First-principles data

[PBEsol+DMFT] K4RhO5 in I4, Pd substituting for Rh, 1 in 4: largest lasting moment of a d shell in the paramagnet = 1.592 μB, largest instantaneous moment of a d shell = 2.109 μB